First-principles data

[r²SCAN] Li2YO6I (R-3) (remark: doubtful): hole mass (harmonic mean over directions) = 2.788 m_e
[GFN1-xTB (tight binding)] TiGe₃C₄ (P3m1, no. 156): hole mass (harmonic mean over directions) = 0.828 m_e, shear modulus (Hill average) = 81.35 GPa, Young's modulus (Hill average) = 208.3 GPa, elastic constant C11 = 295.7 GPa, elastic constant C12 = 105.7 GPa
[GGA-PBEsol] Zn₃Se₂O (Cmc2₁, no. 36): hole mass (harmonic mean over directions) = 0.809 m_e, shear modulus (Hill average) = 31.66 GPa, Young's modulus (Hill average) = 84.35 GPa, highest zone-centre vibration of the computed cell = 444.8 cm⁻¹, energy of mixing from ZnO and ZnSe in the P63mc structure = 55.75 meV/atom, Poisson's ratio (Hill average) = 0.332
[HLE17] ordered Hg₀.₂Zn₀.₈Se₀.₈Te₀.₂ (Imm2, no. 44): hole mass (harmonic mean over directions) = 0.331 m_e
[r²SCAN+rVV10] CdPb₆S₇ (I4/mmm, no. 139): hole mass (harmonic mean over directions) = 0.231 m_e
[r²SCAN+SOC] ZnPbS₂ (Pmn2₁, no. 31): hole mass (harmonic mean over directions) = 0.924 m_e
[PBEsol+D3(BJ)] Zn₃STe₂ (Cmc2₁, no. 36): hole mass (harmonic mean over directions) = 0.299 m_e
[r²SCAN+D3(BJ)-ATM] BiZrLaO₆ (P312, no. 149) (remark: doubtful): hole mass (harmonic mean over directions) = 3.166 m_e
[r²SCAN] K2TiBr4Cl2 (I4/mmm) (remark: doubtful): hole mass (harmonic mean over directions) = 1.084 m_e
[r²SCAN] MgSrBaTeO₆ (Cm, no. 8) (remark: doubtful): hole mass (harmonic mean over directions) = 1.208 m_e
[GGA-PBEsol] SnInYSrO₆ (R3, no. 146) (remark: doubtful): hole mass (harmonic mean over directions) = 2.465 m_e
[vdW-DF3-opt1] ZrSc₂ZnN₄ (I-4, no. 82): hole mass (harmonic mean over directions) = 2.001 m_e
[r²SCAN] Zn2GeSeS3 (Cm) (remark: doubtful): hole mass (harmonic mean over directions) = 0.641 m_e
[AM05] Na₂CsSb (Fm-3m, no. 225): hole mass (harmonic mean over directions) = 0.199 m_e, shear modulus (Hill average) = 8.31 GPa, Young's modulus (Hill average) = 21.53 GPa, elastic constant C11 = 35.64 GPa, elastic constant C12 = 8.47 GPa
[HLE17] YIn₂Sc₂N₅ (R-3m, no. 166): hole mass (harmonic mean over directions) = 0.515 m_e
[LAK] GaIn₂LuN₄ (P3m1, no. 156): hole mass (harmonic mean over directions) = 0.660 m_e